Q: What does r²SCAN give for the (10-17) surface of strontium copper silicide (SrCu2Si) (No. 166)?
A: The work function is 3.30 eV.

Task: estimate the GGA-PBEsol result for the La-Al compound La4Al3 (No. 191) (wavelength: 350, thickness: 10).
Answer: yellowness b* 2, chroma C* 2, share of sunlight that a flat surface absorbs 29 %, transmittance of daylight through a film 10 nm thick 17 %, width of the hyperbolic range of photon energy 0.00 eV and contrast of the reflectance between polarisations at 350 nm 4 points